First-principles data

formula  symmetry  case  functional  remark  net spin moment [μB/atom]
iron dinitride  Pnnm  (010) face, slab thickness = 4.6 Å  r2SCAN+rVV10  -  0.54
vanadium tin platinum sulfide VSnPtS6  Cm  sheet, 2-layer-thick film  r2SCAN+D3(BJ)  -  0.11
FeTeO3F  P21/c  -  HSE12s  not the ground state  0.83
intermetallic NbPd  -  (100) film, ca. 9 Å thick, in the ordered crystal's own setting, outermost Nb sites occupied by V  DFT-PBEsol  -  0.19
copper niobium oxide Cu3Nb2O8  P-1  (001) face, slab thickness = 11.5 Å  DFT-PBEsol  not the ground state  0.22
CrTiHfN3  P3m1  -  DFT-PBEsol  not the ground state  0.30
Hf3Mn2Pd  P4/mmm  (110) surface, 9.0 Å film  DFT-HSE06  -  0.94
intermetallic MnFePt3Ni3  Pmmm  -  SOGGA11  -  1.16
Heusler MnFe2Ge  -  (110) face, slab thickness = 4.0 Å  DFT-PBEsol  -  2.01
CrB-type manganese monoboride  -  (001) face, slab thickness = 8.8 Å  DFT-PBEsol  -  0.97
titanium vanadium platinum selenide TiVPtSe6  Cm  sheet, 2-layer-thick film  r2SCAN+D3(BJ)  -  0.12
MgAgAs-type ErAuSn  -  -  DFT-HSE06  -  1.00